{"compound": "In3AlSbAs3", "space_group": "Pm", "method": "r2SCAN meta-GGA", "remark": "doubtful: the gap is so narrow that the bands may be inverted", "hole conductivity effective mass (directional harmonic mean) [mₑ]": 0.072}
{"compound": "La4SeS3F4", "space_group": "Fmm2", "method": "r²SCAN+D3(BJ)", "hole conductivity effective mass (directional harmonic mean) [mₑ]": 0.671}